First-principles data

When Zr2N2S(0001) [P6_3/mmc] covered by CsCuO(010) [Cmcm] is calculated with r2SCAN+rVV10, the work of separation W_sep is 0.33 J m⁻², the minimum atom–atom distance between film and substrate is 3.25 angstrom and the interface dipole Δ is -2.30 eV.